DFT results

formula	case	theory	remark	⟨Z*_aa⟩ of Nb [e]	mean Born effective charge Z*_bb of Nb [e]	⟨Z*_cc⟩ of Nb [e]	⟨Z*_aa⟩ of O [e]	mean Born effective charge Z*_bb of O [e]	⟨Z*_cc⟩ of O [e]
perovskite BaTiO3:Nb,N (1 Nb_Ti + 1 N_O per 8 f.u.)	stress-free monoclinic Cm phase, most stable ordering found, pseudocubic frame with a ≤ b ≤ c	PBEsol on r2SCAN+rVV10 geometries	not checked against measurements	7.01	7.01	6.61	-3.10	-3.10	-2.77